First-principles data

crystal, space group, method, remark, magnetic moment [μB per atom]
TiO(NO3)2, Imm2, r2SCAN+U+rVV10, -, 0.00
cubic LaBa26O27, Fm-3m, DFT-r2SCAN, -, 0.00
cubic ScLiCs2Cl6, Fm-3m, r2SCAN+rVV10, -, 0.00
hexagonal CuNi2Mg3La3, P-62m, DFT-r2SCAN, -, 0.00
La7Cu8RhO16, C2/m, r2SCANh, -, 0.00
tetragonal In3Y7O2, I4/mmm, DFT-r2SCAN, -, 0.00
Cu3Ga3Al2(NH3)2Se9, C2, rev-vdW-DF2, -, 0.00
monoclinic Zn5TeS6, C2/c, r2SCAN+rVV10, -, 0.00
rhombohedral TaBa3RbO6, R-3c, DFT-r2SCAN, -, 0.00
Ni6BP2, I4/mmm, DFT-r2SCAN, -, 0.00
tetragonal In2ZnGeN4, I-42m, DFT-r2SCAN, -, 0.00
trigonal CuAgBaTe2, P3m1, HSE06+D3, -, 0.00
tetragonal BeAg2O4, P4/nmm, r2SCAN+rVV10, -, 0.00
Hf5BN3, P3m1, DFT-r2SCAN, -, 0.00
trigonal AlNi2KO6, P-31m, r2SCAN+U, -, 0.00
monoclinic Zn2NH2F3, C2, DFT-HSE06, -, 0.00
CaYNiGa3, I-4m2, DFT-r2SCAN, -, 0.00
monoclinic AlMg2CaSrLiN4, P2/m, DFT-r2SCAN, -, 0.00
CsNa2Sb, Pmmn, HSE06+D3, -, 0.00
AuBiSb, P213, DFT-r2SCAN, -, 0.00
hexagonal AlTi4O2, P63/mmc, DFT-r2SCAN, -, 0.00
ZrTaO4, P21/c, DFT-r2SCAN, the magnetic order is undecided, 0.08
tetragonal Al4CuFe3, P4/mmm, DFT-r2SCAN, -, 0.00
orthorhombic TeS, Cccm, r2SCAN+rVV10, -, 0.00
rhombohedral Pt7OsRu8VSc15, R3m, DFT-PBEsol, -, 0.00
tetragonal Sc2O2Te, I4/mmm, DFT-r2SCAN, -, 0.00
orthorhombic NbTaN2, Pmm2, DFT-r2SCAN, -, 0.00
tetragonal Al2TmGe2, P4/nmm, DFT-r2SCAN, 4f moments left out, 0.00
monoclinic In2K2GeSe6, Cc, r2SCAN+rVV10, -, 0.00
B2CN2, P3m1, DFT-r2SCAN, -, 0.00
SnGe6As, P-3m1, DFT-r2SCAN, -, 0.00
triclinic Cd16Ge16AsN31, P1, r2SCANh, -, 0.00